Simulation summary

monoclinic Co3 Fe1 Pd2 (P2/m, No. 10) / r2SCAN meta-GGA / formation energy from the elements: -0.01 eV atom⁻¹